Relaxed structures from a DFT study of the reaction O-H* + SiHMe(OEt)2 → O-SiHMe(OEt)* + EtOH (first ligand exchange) on hydroxylated α-Al2O3(0001), with 15.3 bridging OH per nm²

They can include metastable forms, forms that only their symmetry keeps from distorting, and reference structures, such as a clean host or a free molecule. Many lattices were held, and may come from another functional. Learned potentials proposed many of the starting structures, and made any amorphous part.

A free molecule (5 C, 14 H, 2 O and 1 Si atoms), relaxed in r2SCAN+rVV10:
22
pbc="F F F"
Si -0.185 1.023 -0.811
H 0.319 2.414 -0.746
C -1.198 0.675 -2.32
H -0.618 0.863 -3.227
H -2.089 1.308 -2.35
H -1.52 -0.369 -2.344
C 3.233 -0.918 -0.339
C 2.097 -0.037 0.127
O 1.072 -0.032 -0.867
H 4.025 -0.948 0.413
H 3.654 -0.538 -1.273
H 2.878 -1.936 -0.512
H 1.685 -0.406 1.075
H 2.452 0.989 0.301
C -2.238 -0.251 2.33
C -1.75 -0.34 0.904
O -1.046 0.858 0.577
H -2.897 0.612 2.453
H -1.395 -0.138 3.016
H -2.791 -1.153 2.602
H -1.09 -1.209 0.776
H -2.598 -0.466 0.217

A slab (49 Al, 5 C, 35 H, 86 O and 1 Si atoms), relaxed in r2SCAN+rVV10 with the first 35 atoms held:
176
Lattice="12.5758 0 0 -6.2879 10.891 0 0 0 25" pbc="T T F"
Al 0.001 0 6
Al 8.085 1.556 6
Al 3.594 3.112 6
Al -0.897 4.668 6
Al 7.187 6.224 6
Al 2.696 7.78 6
Al -1.796 9.335 6
O 11.002 0.59 6.137
O 1.299 1.069 6.137
O 3.871 1.453 6.137
O 6.511 2.146 6.137
O 9.383 2.625 6.137
O -0.621 3.009 6.137
O 2.019 3.702 6.137
O 4.892 4.181 6.137
O 7.464 4.565 6.137
O -2.472 5.258 6.137
O 0.401 5.737 6.137
O 2.972 6.121 6.137
O 5.612 6.814 6.137
O -4.091 7.293 6.137
O -1.519 7.677 6.137
O 1.121 8.369 6.137
O 3.994 8.848 6.137
O 6.565 9.233 6.137
O -3.37 9.925 6.137
O -0.498 10.404 6.137
O 2.074 10.789 6.137
Al 5.391 1.038 7.002
Al 0.899 2.594 7.002
Al 8.984 4.149 7.002
Al 4.492 5.705 7.002
Al 0.001 7.261 7.002
Al -4.491 8.817 7.002
Al 3.594 10.373 7.002
Al 2.695 0.518 7.281
Al 10.78 2.073 7.28
Al 6.291 3.631 7.278
Al 1.797 5.187 7.277
Al -2.696 6.743 7.276
Al 5.391 8.299 7.28
Al 0.899 9.855 7.276
O 4.277 0.07 8.277
O 6.789 0.558 8.274
O 9.601 0.929 8.276
O -0.213 1.624 8.279
O 2.295 2.124 8.287
O 5.112 2.493 8.281
O 7.871 3.176 8.278
O 10.38 3.669 8.274
O 0.62 4.045 8.286
O 3.382 4.728 8.28
O 5.888 5.221 8.282
O 8.699 5.597 8.276
O -1.12 6.292 8.27
O 1.396 6.781 8.271
O 4.208 7.15 8.276
O 6.971 7.845 8.278
O -3.095 8.34 8.274
O -0.287 8.713 8.273
O 2.48 9.4 8.273
O 4.993 9.893 8.277
O -4.774 10.268 8.276
Al 3.603 3.111 9.147
Al -0.909 4.668 9.144
Al 2.694 7.778 9.141
Al -1.802 9.339 9.15
Al 0.004 0 9.154
Al 8.091 1.55 9.15
Al 7.19 6.222 9.153
Al 5.396 1.035 9.608
Al 0.9 2.596 9.616
Al 8.977 4.144 9.609
Al 4.497 5.705 9.607
Al -0.016 7.279 9.59
Al -4.494 8.815 9.61
Al 3.597 10.364 9.609
O 3.865 1.679 10.443
O 0.174 5.642 10.428
O 2.963 6.308 10.448
O 1.309 8.251 10.444
O 8.365 0.114 10.456
O 11.19 0.472 10.464
O 1.114 0.964 10.461
O 6.707 2.03 10.458
O 9.203 2.513 10.462
O -0.62 3.234 10.461
O 2.223 3.628 10.503
O 4.696 4.087 10.506
O 7.462 4.783 10.462
O -2.294 5.137 10.464
O 5.806 6.696 10.459
O 8.302 7.183 10.46
O -1.526 7.903 10.453
O 3.809 8.724 10.452
O 6.566 9.455 10.463
O -3.185 9.812 10.46
O -0.68 10.296 10.459
Al 1.706 5.225 11.309
Al 2.696 0.509 11.392
Al 10.786 2.064 11.385
Al 6.312 3.621 11.4
Al -2.69 6.739 11.384
Al 5.397 8.289 11.398
Al 0.907 9.842 11.381
Al 12.556 0.01 11.726
Al 8.072 1.564 11.719
Al 3.604 3.094 11.71
Al -0.931 4.676 11.724
Al 7.173 6.241 11.721
Al 2.68 7.779 11.704
Al -1.812 9.352 11.717
O 5.149 2.609 12.526
O 0.644 4.24 12.543
O 1.582 6.619 12.546
O 4.229 7.294 12.511
O 6.95 0.428 12.602
H 4.814 0.602 12.647
O 9.614 1.09 12.561
O -0.416 1.54 12.62
O 2.435 2.007 12.553
H 0.343 2.151 12.631
O 7.676 3.086 12.626
O -2.036 3.542 12.616
O 6.049 5.105 12.607
O 8.714 5.761 12.56
O -1.318 6.206 12.614
H -0.558 6.815 12.64
O 6.772 7.76 12.623
O -2.938 8.219 12.6
O -0.268 8.865 12.553
O 2.279 9.3 12.61
O 5.134 9.77 12.597
H 3.043 9.903 12.641
O -4.765 10.434 12.567
O -2.221 10.87 12.613
H 8.431 3.7 12.657
H 4.044 5.29 12.719
H 7.526 8.375 12.65
O 3.375 4.585 12.919
H 7.336 0.142 13.435
H -1.631 3.255 13.44
H 1.941 6.449 13.45
H -2.554 7.94 13.436
H 5.474 9.462 13.442
H 9.779 1.342 13.47
H 2.748 1.878 13.461
H 5.286 2.734 13.466
H 0.783 4.492 13.469
H 6.397 4.836 13.462
H 8.883 6.006 13.47
H 4.272 7.305 13.472
H -0.096 9.091 13.468
H -4.577 10.689 13.472
H 3.361 2.903 14.617
Si 3.219 4.442 14.71
O 2.977 6.184 14.718
H 1.708 8.488 14.946
H 1.328 2.237 15.003
O 1.617 4.28 15.25
H 5.556 3.815 15.411
H 0.612 7.197 15.485
H -0.058 3.179 15.564
C 1.028 3.059 15.668
C 4.803 4.534 15.757
H 5.26 5.525 15.827
C 1.5 7.778 15.753
C 2.686 6.851 15.939
H 3.572 7.425 16.252
H 2.47 6.124 16.733
H 1.294 8.333 16.673
H 4.554 4.211 16.776
C 1.389 2.731 17.101
H 2.465 2.56 17.193
H 0.871 1.827 17.434
H 1.111 3.554 17.765

A slab (49 Al, 5 C, 35 H, 86 O and 1 Si atoms), relaxed in r2SCAN+rVV10 with the first 35 atoms held:
176
Lattice="12.5758 0 0 -6.2879 10.891 0 0 0 25" pbc="T T F"
Al 0.001 0 6
Al 8.085 1.556 6
Al 3.594 3.112 6
Al -0.897 4.668 6
Al 7.187 6.224 6
Al 2.696 7.78 6
Al -1.796 9.335 6
O 11.002 0.59 6.137
O 1.299 1.069 6.137
O 3.871 1.453 6.137
O 6.511 2.146 6.137
O 9.383 2.625 6.137
O -0.621 3.009 6.137
O 2.019 3.702 6.137
O 4.892 4.181 6.137
O 7.464 4.565 6.137
O -2.472 5.258 6.137
O 0.401 5.737 6.137
O 2.972 6.121 6.137
O 5.612 6.814 6.137
O -4.091 7.293 6.137
O -1.519 7.677 6.137
O 1.121 8.369 6.137
O 3.994 8.848 6.137
O 6.565 9.233 6.137
O -3.37 9.925 6.137
O -0.498 10.404 6.137
O 2.074 10.789 6.137
Al 5.391 1.038 7.002
Al 0.899 2.594 7.002
Al 8.984 4.149 7.002
Al 4.492 5.705 7.002
Al 0.001 7.261 7.002
Al -4.491 8.817 7.002
Al 3.594 10.373 7.002
Al 2.696 0.519 7.28
Al 10.78 2.075 7.279
Al 6.289 3.631 7.277
Al 1.798 5.187 7.279
Al -2.694 6.743 7.277
Al 5.39 8.299 7.28
Al 0.899 9.854 7.276
O 4.278 0.067 8.278
O 6.789 0.559 8.276
O 9.6 0.932 8.278
O -0.214 1.622 8.279
O 2.296 2.119 8.284
O 5.109 2.49 8.279
O 7.87 3.178 8.277
O 10.38 3.671 8.273
O 0.621 4.042 8.281
O 3.377 4.73 8.284
O 5.886 5.223 8.278
O 8.697 5.599 8.273
O -1.114 6.289 8.273
O 1.401 6.781 8.275
O 4.204 7.15 8.282
O 6.969 7.846 8.277
O -3.094 8.339 8.272
O -0.281 8.711 8.274
O 2.48 9.405 8.272
O 4.993 9.895 8.275
O -4.773 10.269 8.278
Al 8.088 1.554 9.15
Al -0.897 4.667 9.144
Al 7.184 6.222 9.144
Al 2.692 7.785 9.146
Al -1.794 9.332 9.147
Al 0.003 0.001 9.154
Al 3.598 3.109 9.151
Al 5.394 1.035 9.605
Al 0.897 2.598 9.614
Al 8.979 4.148 9.602
Al 4.483 5.704 9.613
Al 0.003 7.262 9.605
Al -4.493 8.82 9.604
Al 3.594 10.372 9.606
O 8.304 7.186 10.449
O -1.521 7.899 10.448
O 3.809 8.737 10.446
O 8.365 0.118 10.464
O 11.188 0.477 10.466
O 1.113 0.969 10.468
O 3.87 1.676 10.453
O 6.702 2.036 10.455
O 9.196 2.519 10.461
O -0.63 3.231 10.451
O 2.21 3.594 10.5
O 4.695 4.079 10.482
O 7.463 4.79 10.457
O -2.294 5.146 10.454
O 0.204 5.629 10.45
O 2.956 6.311 10.481
O 5.801 6.698 10.46
O 1.321 8.259 10.45
O 6.567 9.462 10.456
O -3.181 9.81 10.459
O -0.68 10.293 10.457
Al 2.698 0.509 11.374
Al 10.78 2.071 11.38
Al 6.296 3.637 11.38
Al 1.763 5.176 11.41
Al -2.693 6.744 11.372
Al 5.4 8.304 11.39
Al 0.904 9.842 11.376
Al 12.555 0.017 11.732
Al 8.064 1.574 11.717
Al 3.586 3.118 11.717
Al -0.939 4.689 11.704
Al 7.184 6.255 11.706
Al 2.72 7.764 11.705
Al -1.805 9.349 11.716
O 5.14 2.648 12.533
O -0.262 8.875 12.544
O 6.933 0.436 12.582
H 4.851 0.581 12.61
O 9.602 1.105 12.572
O -0.423 1.547 12.626
O 2.48 1.974 12.63
H 0.323 2.172 12.639
O 7.661 3.102 12.622
O -2.053 3.554 12.603
H 8.421 3.71 12.648
O 0.585 4.223 12.55
O 6.045 5.135 12.602
O 8.714 5.766 12.557
O -1.326 6.217 12.606
H 4.496 6.45 12.647
O 1.567 6.665 12.57
H -0.59 6.853 12.585
O 4.254 7.385 12.573
O 6.793 7.777 12.601
O -2.935 8.223 12.599
H 7.547 8.392 12.625
O 2.314 9.306 12.611
O 5.122 9.782 12.585
H 3.084 9.909 12.634
O -4.76 10.432 12.556
O -2.207 10.874 12.614
O 3.169 4.59 12.747
H 2.944 1.619 13.396
H -1.627 3.278 13.419
H 6.446 4.846 13.428
H -2.544 7.936 13.43
H 5.398 9.401 13.424
H 7.217 0.184 13.463
H 9.76 1.411 13.465
H 5.342 2.787 13.458
H 0.749 4.482 13.469
H 8.879 6.039 13.46
H 1.439 6.691 13.522
H -0.083 8.96 13.49
H -4.591 10.664 13.469
H 1.781 8.832 14.11
Si 3.208 4.576 14.372
H 3.87 3.316 14.834
H 5.008 6.239 14.857
O 1.229 8.5 14.87
H 1.368 2.47 15.038
O 1.668 4.528 15.005
H 3.402 6.928 15.046
H 8.59 0.089 15.176
C 3.996 6.025 15.205
H -0.015 3.476 15.469
C 1.069 3.369 15.592
H 6.897 0.086 15.734
C 1.625 10.637 15.966
C 1.669 9.123 16.068
H 4.019 5.814 16.28
H 2.687 8.793 16.319
H 8.225 0.219 16.901
H 1.007 8.771 16.864
C 1.426 3.261 17.058
H 2.502 3.117 17.185
H 0.91 2.414 17.518
H 1.136 4.173 17.586

A slab (49 Al, 5 C, 35 H, 86 O and 1 Si atoms), relaxed in r2SCAN+rVV10 with the first 35 atoms held:
176
Lattice="12.5758 0 0 -6.2879 10.891 0 0 0 25" pbc="T T F"
Al 0.001 0 6
Al 8.085 1.556 6
Al 3.594 3.112 6
Al -0.897 4.668 6
Al 7.187 6.224 6
Al 2.696 7.78 6
Al -1.796 9.335 6
O 11.002 0.59 6.137
O 1.299 1.069 6.137
O 3.871 1.453 6.137
O 6.511 2.146 6.137
O 9.383 2.625 6.137
O -0.621 3.009 6.137
O 2.019 3.702 6.137
O 4.892 4.181 6.137
O 7.464 4.565 6.137
O -2.472 5.258 6.137
O 0.401 5.737 6.137
O 2.972 6.121 6.137
O 5.612 6.814 6.137
O -4.091 7.293 6.137
O -1.519 7.677 6.137
O 1.121 8.369 6.137
O 3.994 8.848 6.137
O 6.565 9.233 6.137
O -3.37 9.925 6.137
O -0.498 10.404 6.137
O 2.074 10.789 6.137
Al 5.391 1.038 7.002
Al 0.899 2.594 7.002
Al 8.984 4.149 7.002
Al 4.492 5.705 7.002
Al 0.001 7.261 7.002
Al -4.491 8.817 7.002
Al 3.594 10.373 7.002
Al 2.696 0.519 7.278
Al 10.78 2.075 7.279
Al 6.288 3.63 7.277
Al 1.798 5.187 7.277
Al -2.694 6.743 7.279
Al 5.391 8.298 7.277
Al 0.899 9.854 7.278
O 4.277 0.065 8.279
O 6.789 0.559 8.278
O 9.599 0.932 8.278
O -0.216 1.622 8.28
O 2.296 2.114 8.275
O 5.107 2.485 8.274
O 7.869 3.178 8.28
O 10.38 3.671 8.277
O 0.615 4.043 8.276
O 3.377 4.733 8.272
O 5.89 5.227 8.273
O 8.7 5.6 8.279
O -1.114 6.29 8.279
O 1.397 6.784 8.275
O 4.209 7.156 8.272
O 6.974 7.848 8.276
O -3.092 8.339 8.278
O -0.283 8.711 8.278
O 2.479 9.402 8.278
O 4.991 9.894 8.277
O -4.773 10.267 8.278
Al 3.596 3.112 9.144
Al -0.897 4.666 9.15
Al 7.186 6.225 9.148
Al 2.699 7.776 9.146
Al -1.794 9.334 9.15
Al 8.086 1.556 9.151
Al -6.286 10.889 9.15
Al 5.389 1.039 9.607
Al 0.896 2.593 9.606
Al 8.978 4.152 9.609
Al 4.494 5.704 9.604
Al -0.001 7.262 9.605
Al -4.492 8.817 9.607
Al 3.59 10.373 9.607
O 4.702 4.064 10.443
O 2.97 6.343 10.445
O 5.804 6.714 10.445
O 8.362 0.123 10.462
O 11.187 0.478 10.466
O 1.111 0.963 10.463
O 3.868 1.672 10.459
O 6.693 2.033 10.468
O 9.196 2.522 10.463
O -0.621 3.233 10.462
O 2.201 3.588 10.46
O 7.459 4.79 10.463
O -2.286 5.145 10.468
O 0.212 5.632 10.461
O 8.302 7.188 10.464
O -1.518 7.901 10.463
O 1.304 8.259 10.465
O 3.804 8.743 10.461
O 6.565 9.457 10.462
O -3.185 9.812 10.467
O -0.684 10.299 10.464
Al 2.695 0.517 11.382
Al 10.781 2.074 11.382
Al 6.284 3.626 11.396
Al 1.798 5.186 11.375
Al -2.691 6.74 11.382
Al 5.39 8.295 11.381
Al 0.901 9.854 11.383
Al 12.554 0.019 11.719
Al 8.063 1.583 11.72
Al 3.573 3.126 11.705
Al -0.915 4.687 11.718
Al 7.17 6.239 11.713
Al 2.669 7.795 11.711
Al -1.818 9.357 11.717
O 6.003 5.127 12.522
O 4.217 7.322 12.541
O 6.942 0.441 12.607
H 4.819 0.609 12.649
O 9.604 1.102 12.567
O -0.42 1.54 12.627
O 2.448 2 12.604
H 0.336 2.154 12.647
O 5.103 2.666 12.579
O 7.653 3.096 12.628
O -2.033 3.553 12.614
O 0.628 4.214 12.57
O 3.187 4.659 12.6
H 3.93 5.289 12.561
O 8.71 5.765 12.563
O -1.312 6.213 12.627
O 1.568 6.654 12.603
H -0.558 6.83 12.625
O 6.767 7.759 12.628
O -2.937 8.219 12.611
H 7.521 8.376 12.648
O -0.277 8.881 12.574
O 2.273 9.316 12.63
O 5.142 9.775 12.603
H 3.032 9.928 12.644
O -4.767 10.433 12.566
O -2.218 10.877 12.628
H 8.385 3.736 12.66
H 7.354 0.16 13.429
H 2.863 1.718 13.425
H -1.604 3.25 13.42
H 2.029 6.369 13.406
H -2.516 7.92 13.422
H 5.531 9.471 13.428
H 9.767 1.39 13.466
H 5.234 2.973 13.481
H 0.796 4.518 13.463
H 5.952 4.951 13.462
H 8.867 6.025 13.471
H 4.332 7.477 13.48
H -0.133 9.199 13.466
H -4.601 10.715 13.467
H 6.431 6.764 14.818
H 0.252 6.671 14.878
O 2.92 6.242 15.113
H 2.607 3.688 15.162
O 4.979 4.486 15.177
H 2.227 8.144 15.218
H 6.993 4.382 15.407
Si 3.44 4.787 15.686
C 6.356 6.399 15.848
C 2.127 7.221 15.799
C 6.157 4.898 15.893
C 0.671 6.808 15.878
H 5.529 6.921 16.34
H 0.552 5.877 16.441
H 7.28 6.666 16.373
H 0.09 7.583 16.389
H 2.543 7.395 16.8
H 6.1 4.538 16.927
C 3.399 4.809 17.55
H 3.77 3.858 17.944
H 2.378 4.937 17.922
H 4.009 5.609 17.98

A slab (49 Al, 5 C, 35 H, 86 O and 1 Si atoms), relaxed in r2SCAN+rVV10 with the first 35 atoms held:
176
Lattice="12.5758 0 0 -6.2879 10.891 0 0 0 25" pbc="T T F"
Al 0.001 0 6
Al 8.085 1.556 6
Al 3.594 3.112 6
Al -0.897 4.668 6
Al 7.187 6.224 6
Al 2.696 7.78 6
Al -1.796 9.335 6
O 11.002 0.59 6.137
O 1.299 1.069 6.137
O 3.871 1.453 6.137
O 6.511 2.146 6.137
O 9.383 2.625 6.137
O -0.621 3.009 6.137
O 2.019 3.702 6.137
O 4.892 4.181 6.137
O 7.464 4.565 6.137
O -2.472 5.258 6.137
O 0.401 5.737 6.137
O 2.972 6.121 6.137
O 5.612 6.814 6.137
O -4.091 7.293 6.137
O -1.519 7.677 6.137
O 1.121 8.369 6.137
O 3.994 8.848 6.137
O 6.565 9.233 6.137
O -3.37 9.925 6.137
O -0.498 10.404 6.137
O 2.074 10.789 6.137
Al 5.391 1.038 7.002
Al 0.899 2.594 7.002
Al 8.984 4.149 7.002
Al 4.492 5.705 7.002
Al 0.001 7.261 7.002
Al -4.491 8.817 7.002
Al 3.594 10.373 7.002
Al 2.696 0.519 7.278
Al 10.78 2.075 7.279
Al 6.289 3.631 7.277
Al 1.798 5.187 7.278
Al -2.694 6.742 7.278
Al 5.39 8.298 7.278
Al 0.899 9.854 7.278
O 4.276 0.066 8.278
O 6.788 0.559 8.276
O 9.599 0.932 8.278
O -0.216 1.623 8.28
O 2.296 2.114 8.276
O 5.107 2.485 8.274
O 7.869 3.178 8.279
O 10.381 3.672 8.278
O 0.615 4.043 8.277
O 3.376 4.734 8.275
O 5.889 5.227 8.275
O 8.701 5.6 8.278
O -1.114 6.29 8.279
O 1.397 6.783 8.276
O 4.209 7.156 8.274
O 6.973 7.847 8.278
O -3.093 8.338 8.278
O -0.283 8.711 8.277
O 2.48 9.402 8.278
O 4.992 9.895 8.277
O -4.773 10.267 8.278
Al 0.002 -0.001 9.149
Al 3.595 3.111 9.146
Al 7.187 6.223 9.149
Al 2.699 7.778 9.146
Al -1.794 9.334 9.148
Al 8.086 1.555 9.15
Al -0.896 4.667 9.151
Al 5.388 1.039 9.605
Al 0.896 2.595 9.607
Al 8.98 4.151 9.608
Al 4.491 5.704 9.605
Al -0.002 7.261 9.606
Al -4.494 8.816 9.607
Al 3.591 10.374 9.607
O 4.701 4.064 10.445
O 8.362 0.123 10.462
O 11.187 0.478 10.466
O 1.111 0.963 10.461
O 3.868 1.674 10.458
O 6.695 2.032 10.464
O 9.197 2.521 10.463
O -0.621 3.233 10.464
O 2.201 3.589 10.463
O 7.462 4.791 10.459
O -2.286 5.145 10.467
O 0.212 5.63 10.461
O 2.973 6.345 10.453
O 5.799 6.711 10.454
O 8.299 7.188 10.465
O -1.52 7.901 10.461
O 1.304 8.26 10.462
O 3.805 8.745 10.461
O 6.565 9.456 10.463
O -3.187 9.811 10.465
O -0.686 10.3 10.461
Al 2.696 0.518 11.38
Al 10.781 2.075 11.384
Al 6.286 3.627 11.385
Al 1.798 5.186 11.385
Al -2.691 6.74 11.383
Al 5.389 8.295 11.382
Al 0.899 9.854 11.38
Al 12.555 0.021 11.715
Al 8.063 1.583 11.718
Al 3.573 3.13 11.71
Al -0.915 4.687 11.721
Al 7.168 6.238 11.716
Al 2.666 7.791 11.709
Al -1.821 9.356 11.714
O 6.005 5.118 12.527
O 6.943 0.442 12.607
H 4.819 0.608 12.642
O 9.605 1.097 12.563
O -0.422 1.54 12.627
O 2.447 1.998 12.6
H 0.331 2.158 12.649
O 5.108 2.66 12.571
O 7.653 3.097 12.623
O -2.04 3.554 12.611
O 0.624 4.217 12.579
O 3.181 4.657 12.606
H 3.928 5.284 12.603
O 8.71 5.766 12.563
O -1.314 6.214 12.627
O 1.553 6.659 12.591
H -0.553 6.823 12.63
O 4.208 7.333 12.572
O 6.765 7.758 12.634
O -2.939 8.22 12.611
H 7.523 8.371 12.648
O -0.281 8.889 12.57
O 2.274 9.318 12.624
O 5.149 9.775 12.612
H 3.028 9.936 12.635
O -4.768 10.435 12.566
O -2.219 10.877 12.624
H 8.39 3.732 12.655
H 7.353 0.16 13.43
H 2.856 1.719 13.424
H -1.628 3.265 13.43
H 1.921 6.384 13.443
H -2.517 7.921 13.422
H 5.578 9.481 13.42
H 9.777 1.369 13.465
H 5.276 2.931 13.476
H 0.794 4.533 13.469
H 6.052 4.888 13.456
H 8.867 6.036 13.468
H 4.29 7.666 13.467
H -0.15 9.208 13.464
H -4.601 10.727 13.463
H 5.817 6.653 14.779
H 1.542 8.342 14.764
H 2.961 3.375 15.048
H 0.177 7.254 15.046
H 7.596 4.894 15.08
O 4.979 4.82 15.208
O 2.447 5.876 15.293
C 1 7.785 15.534
C 5.787 5.937 15.61
Si 3.426 4.608 15.703
C 7.185 5.453 15.927
H 7.84 6.304 16.133
C 1.913 6.813 16.243
H 0.583 8.49 16.26
H 5.344 6.437 16.483
H 2.739 7.349 16.729
H 7.184 4.793 16.797
H 1.365 6.269 17.022
C 3.401 4.413 17.555
H 4.035 3.567 17.835
H 2.391 4.205 17.923
H 3.768 5.295 18.087

A slab (49 Al, 5 C, 35 H, 86 O and 1 Si atoms), relaxed in r2SCAN+rVV10 with the first 35 atoms held:
176
Lattice="12.5758 0 0 -6.2879 10.891 0 0 0 25" pbc="T T F"
Al 0.001 0 6
Al 8.085 1.556 6
Al 3.594 3.112 6
Al -0.897 4.668 6
Al 7.187 6.224 6
Al 2.696 7.78 6
Al -1.796 9.335 6
O 11.002 0.59 6.137
O 1.299 1.069 6.137
O 3.871 1.453 6.137
O 6.511 2.146 6.137
O 9.383 2.625 6.137
O -0.621 3.009 6.137
O 2.019 3.702 6.137
O 4.892 4.181 6.137
O 7.464 4.565 6.137
O -2.472 5.258 6.137
O 0.401 5.737 6.137
O 2.972 6.121 6.137
O 5.612 6.814 6.137
O -4.091 7.293 6.137
O -1.519 7.677 6.137
O 1.121 8.369 6.137
O 3.994 8.848 6.137
O 6.565 9.233 6.137
O -3.37 9.925 6.137
O -0.498 10.404 6.137
O 2.074 10.789 6.137
Al 5.391 1.038 7.002
Al 0.899 2.594 7.002
Al 8.984 4.149 7.002
Al 4.492 5.705 7.002
Al 0.001 7.261 7.002
Al -4.491 8.817 7.002
Al 3.594 10.373 7.002
Al 2.695 0.519 7.278
Al 10.78 2.075 7.279
Al 6.289 3.631 7.277
Al 1.797 5.187 7.278
Al -2.694 6.742 7.278
Al 5.39 8.298 7.279
Al 0.899 9.854 7.279
O 4.276 0.067 8.278
O 6.788 0.559 8.277
O 9.599 0.931 8.278
O -0.216 1.622 8.279
O 2.296 2.114 8.275
O 5.108 2.487 8.276
O 7.87 3.178 8.279
O 10.381 3.671 8.278
O 0.615 4.043 8.276
O 3.378 4.733 8.275
O 5.89 5.226 8.274
O 8.701 5.6 8.276
O -1.115 6.29 8.278
O 1.396 6.783 8.275
O 4.209 7.156 8.277
O 6.971 7.847 8.277
O -3.093 8.339 8.276
O -0.283 8.712 8.276
O 2.48 9.401 8.281
O 4.991 9.893 8.278
O -4.775 10.267 8.277
Al 8.088 1.554 9.15
Al 3.594 3.111 9.146
Al 7.187 6.222 9.144
Al -1.794 9.334 9.146
Al -0.895 4.667 9.152
Al 2.695 7.776 9.153
Al -6.287 10.89 9.151
Al 5.388 1.039 9.605
Al 0.896 2.594 9.607
Al 8.983 4.15 9.605
Al 4.488 5.708 9.606
Al -0.001 7.261 9.606
Al -4.495 8.819 9.606
Al 3.591 10.37 9.61
O 2.965 6.343 10.449
O 8.361 0.121 10.463
O 11.186 0.477 10.466
O 1.11 0.963 10.462
O 3.869 1.678 10.457
O 6.696 2.033 10.466
O 9.196 2.52 10.464
O -0.621 3.233 10.463
O 2.202 3.59 10.461
O 4.706 4.076 10.455
O 7.465 4.789 10.456
O -2.288 5.144 10.467
O 0.209 5.628 10.457
O 5.802 6.702 10.457
O 8.301 7.188 10.459
O -1.52 7.903 10.458
O 1.304 8.258 10.465
O 3.804 8.738 10.469
O 6.563 9.457 10.462
O -3.187 9.814 10.463
O -0.685 10.301 10.459
Al 2.695 0.52 11.381
Al 10.781 2.073 11.383
Al 6.289 3.631 11.375
Al 1.795 5.186 11.384
Al -2.69 6.741 11.379
Al 5.388 8.296 11.389
Al 0.9 9.85 11.381
Al 12.554 0.019 11.721
Al 8.063 1.577 11.718
Al 3.571 3.133 11.709
Al -0.914 4.687 11.722
Al 7.17 6.245 11.703
Al 2.673 7.788 11.728
Al -1.822 9.359 11.709
O 4.223 7.316 12.544
O 6.943 0.441 12.611
H 4.819 0.607 12.643
O 9.603 1.104 12.567
O -0.422 1.542 12.627
O 2.447 2 12.597
H 0.33 2.162 12.649
O 5.113 2.659 12.56
O 7.661 3.101 12.626
O -2.04 3.554 12.611
H 8.419 3.713 12.642
O 0.622 4.222 12.581
O 3.178 4.658 12.608
O 6.047 5.113 12.597
H 3.927 5.28 12.62
O 8.706 5.77 12.565
O -1.316 6.217 12.62
O 1.542 6.66 12.582
H -0.554 6.826 12.615
O 6.769 7.765 12.618
O -2.941 8.222 12.604
H 7.519 8.387 12.64
O -0.286 8.891 12.568
O 2.268 9.314 12.631
O 5.135 9.779 12.598
H 3.033 9.917 12.65
O -4.767 10.436 12.566
O -2.221 10.879 12.622
H 7.365 0.142 13.422
H 2.841 1.725 13.429
H -1.62 3.261 13.425
H 6.471 4.802 13.401
H -2.52 7.932 13.418
H 5.487 9.479 13.44
H 9.77 1.38 13.469
H 5.262 2.939 13.464
H 0.788 4.531 13.477
H 8.859 6.058 13.466
H 1.83 6.365 13.455
H 4.418 7.336 13.482
H -0.162 9.214 13.461
H -4.601 10.715 13.468
H 6.672 6.773 14.754
H 1.146 8.082 14.786
H -0.301 7.065 14.875
H 3.166 3.379 14.97
O 1.805 5.507 15.302
H 6.113 4.378 15.381
O 4.429 5.586 15.512
C 0.492 7.53 15.468
Si 3.12 4.624 15.762
C 6.656 6.429 15.793
C 5.739 5.24 15.958
H 7.673 6.164 16.099
C 1.273 6.482 16.223
H 0.045 8.233 16.177
H 6.316 7.256 16.422
H 2.098 6.95 16.776
H 0.634 5.962 16.947
H 5.705 4.925 17.011
C 2.998 4.178 17.567
H 3.776 3.458 17.838
H 2.034 3.704 17.777
H 3.1 5.043 18.228
